Calculated properties

aqueous reaction SiF₃-NHSiH₃ + F⁻ (Si–N cleavage, SiN_x cluster model), no further explicit waters, etchant at 1 mol/L, associative path; ωB97M-V/SMD//B3LYP-D4 (remark: this method missed its lab check; rough, as its top isn't a saddle; with so few waters the separated reactants lie too high, so the etchant seems too reactive; ωB97M-V's Si-N barriers are far below those from measured etch rates); contribution of the gas-phase electronic energy to Δ‡G at T = 25 °C: 256.0 kJ mol⁻¹; continuum solvation contribution to the Gibbs energy of activation at 25 °C: -19.1 kJ mol⁻¹; ZPE correction to the activation free energy at 25 °C: -11.7 kJ mol⁻¹; ΔH‡_thermal (25 °C, excl. ZPE): 2.9 kJ mol⁻¹; −TΔ‡S (25 °C): -8.1 kJ mol⁻¹
first intermediate (IM1) in the aqueous reaction of the OH⁻ ion with Si(NHSiH₃)₂(OH)-NHSiH₃ (silicon nitride cluster model, Si-N cleavage), 3 further explicit waters, etchant at 1 mol/L, associative path; at this point: adduct; B3LYP-D4/C-PCM; Si–N distance to the leaving group: 1.756 Å